Calculated properties

Task: estimate the r²SCAN result for orthorhombic AgMgCa (001) (space group Pnma) (top layer Mg, then Ag).
Answer: work function 3.43 eV

Q: What does r²SCAN give for cubic PtSbSe (111) (space group P2_13) (top layer Sb, then 4 Pt)?
A: The work function is 4.74 eV.

Q: What does r²SCAN give for orthorhombic TiInCuS4 (001) (space group Imma) (top layer Cu, then Ti2S4)?
A: The work function is 4.79 eV.

Q: What does r²SCAN give for tetragonal Sn3IrBa (100) (space group I4mm) (top layer Sn3IrBa, then Sn3IrBa)?
A: The work function is 3.75 eV.